When hafnium disulfide (Fd-3m, No. 227) is calculated with r²SCAN, the enthalpy of formation is -1.82 eV per atom.
When Y2PtAl (Amm2, No. 38) is calculated with HSE, the enthalpy of formation is -0.94 eV per atom.